Simulation summary

crystal & symmetry & case & measured & method & remark & surface energy [J/m2] \\
\hline
rutile SnO2(100) surface & - & 11.9 Å film & - & MACE-MPA-0+D3(BJ) (machine-learned potential) & - & 1.5 \\
CaMnSi(100) surface & P4/nmm & 3.9 Å film & - & SevenNet-0 (machine-learned potential) & - & 1.0 \\
rock-salt KF(001) surface & - & 15.9 Å film & - & PET-MAD-S 1.6+D3(BJ) (machine-learned potential) & - & 0.3 \\
Sn2CGe(11-20) surface & R3m & 5.9 Å film & - & MACE-MPA-0 (machine-learned potential) & - & 0.3 \\
MgPb(100) surface & C2/m & 5.5 Å film & - & LDA & doubtful: it includes the strain energy of another functional's geometry & 0.5 \\
rock-salt ScS & Fm-3m & (110) surface, 14.6 Å film & - & PBEsol & - & 1.1 \\
ordered Pt2Ge0.5Si0.5(100) surface & C2/m & 10.0 Å film & - & PBEsol & - & 1.4 \\
MoFe2B4 & Immm & (001) surface, 12.5 Å film & - & SevenNet-0 (machine-learned potential) & - & 2.3 \\
sinoite (Si2N2O) & - & (010) facet, 11.1 Å film & - & PBE & - & 2.0 \\
rutile (TiO2) & - & (001) facet, 5.9 Å film & TiO2 (rutile, P42/mnm): mean surface energy = 2.2 J/m² (anhydrous surface) & PBE & - & 0.9 \\
CuO & P42/mmc & (101) surface, 7.6 Å film & - & vdW-DF2 & doubtful: it includes the strain energy of another functional's geometry & 0.7 \\
NiRu(110) surface & P4/mmm & 7.2 Å film & - & PBEsol & - & 3.0 \\